Computed values

loss of chlorine from Al(N(CH3)2)3Cl* to form Al(N(CH3)2)3* and Cl* on aluminum-terminated Ni2Al3(10-11); RPBE//rev-vdW-DF2 (remark: this method puts whole depositions too far uphill); energy of reaction with all species adsorbed separately: -0.86 eV